First-principles data

[EAM (force field)] Fe2Co(11-20) slab (P-6m2), 7.3-Å-thick slab (remark: doubtful: the cells may differ in a second way, such as a distortion that only some of them made, so their differences needn't come from the stated change): surface energy γ = 1.9 J/m2
[GGA-PBEsol] Cr5Co (Cmmm), (100) surface, 7.9 Å film (remark: doubtful): surface energy γ = 3.4 J/m2
[GGA-PBEsol] AgZn2GaO4(100) slab (I-42m), 12.0-Å-thick slab: surface energy γ = 1.2 J/m2
[PET-OMat-S (machine-learned potential)] FePtPdNi (R3m), (11-20) surface, 8.0 Å film: surface energy γ = 2.0 J/m2
[MACE-MPA-0 (machine-learned potential)] TaPt(101) slab (P4/mmm), 18.4-Å-thick slab: surface energy γ = 2.0 J/m2
[HISS] Ag2TlAsS4(010) slab (I222), 16.9-Å-thick slab (remark: doubtful: it includes the strain energy of another functional's geometry): surface energy γ = 0.2 J/m2
[WC] Mg3PdAl3Ge2(10-10) slab (P-62m), 5.8-Å-thick slab (remark: doubtful: it includes the strain energy of another functional's geometry): surface energy γ = 1.1 J/m2
[r²SCAN] ZrNi2Al5(100) slab (I4/mmm), 6.0-Å-thick slab: surface energy γ = 1.9 J/m2
[r²SCAN] TiSiO4(100) slab (P-42_1m), 4.4-Å-thick slab: surface energy γ = 0.9 J/m2
[r²SCAN] perite PbBiO2Cl(110) slab, 5.1-Å-thick slab: surface energy γ = 0.4 J/m2
[GGA-PBEsol] GaAl2C(10-10) slab (P6_3/mmc), 13.2-Å-thick slab: surface energy γ = 1.5 J/m2
[GGA-PBEsol] Sr2AsI (R-3m), (11-20) surface, 4.6 Å film: surface energy γ = 0.6 J/m2